First-principles data

Task: estimate the HSE06 hybrid DFT result for the F_i-Sc_Si complex in 4H-SiC [P63mc] (4H polytype, charge +1, spin 1/2, on the quasi-cubic site of Si, about Cs symmetry, nucleus: C with 3 Si at 1.86 to 1.88 Å and 1 Sc at 2.17 Å, with the most spin).
Answer: isotropic ¹³C hyperfine coupling a 65.0 MHz, axial ¹³C hyperfine coupling b (A∥ = a + 2b) 55.9 MHz, net spin on the atom (in its Voronoi cell) 0.586 electrons, net s spin on the atom (in its PAW sphere) 0.020 electrons and net p spin on the atom (in its PAW sphere) 0.317 electrons

Q: What does DD-PBE0 on HSE06 geometries give for Li_C in cubic diamond (C) (charge -1, spin 1, about Cs symmetry, nucleus: C with 3 C at 1.49 Å and 1 Li at 1.81 Å, with the most spin, mean of 2 alike)?
A: The isotropic ¹³C hyperfine coupling a is 59.7 MHz, the axial ¹³C hyperfine coupling b (A∥ = a + 2b) is 27.0 MHz and the net spin on the atom (in its Voronoi cell) is 0.443 electrons.